Simulation summary

crystal & space group & system & functional & remark & static permittivity \\
\hline
BaCaTe$_2$ & P4/mmm, #123 & - & DFT (PBEsol) & - & 18.6 \\
CsPb$_2$F$_5$ & I4/mmm, #139 & +1.6% uniaxial strain along [100], other dimensions held & r2SCAN meta-GGA & - & 28.9 \\
CsMgH$_2$F & P4/mmm, #123 & - & SOGGA & - & 10.2 \\
CdB$_2$SiO$_6$ & R$\bar{3}$, #148 & on the lattice of CdB2GeO6 & DFT (PBEsol) & - & 11.5 \\
BeZn$_4$S$_3$Se$_2$ & R3m, #160 & - & r2SCAN meta-GGA & - & 8.9 \\
CsSc$_2$F$_7$ & Cmmm, #65 & - & r2SCAN meta-GGA & - & 9.1 \\
CsLuS2O8 & P-3m1 & - & r2SCAN meta-GGA & - & 6.1 \\
Mg$_6$ZrO$_8$ & Fm$\bar{3}$m, #225 & - & PBEsol+U+D3(BJ)-ATM & - & 12.1 \\
Ca$_2$SnF$_8$ & C2/m, #12 & +0.75% shear strain between [010] and [001] & DFT (PBEsol) & - & 8.0 \\
NaLi$_2$BrI$_2$ & I4/mmm, #139 & at 4 GPa & DFT (PBEsol) & - & 8.6 \\
NbIrPb & F$\bar{4}$3m, #216 & - & DFT (PBEsol) & doubtful & 34.3 \\
Ca$_2$CdTe$_3$ & P$\bar{3}$m1, #164 & - & r²SCAN+D4 & - & 18.1 \\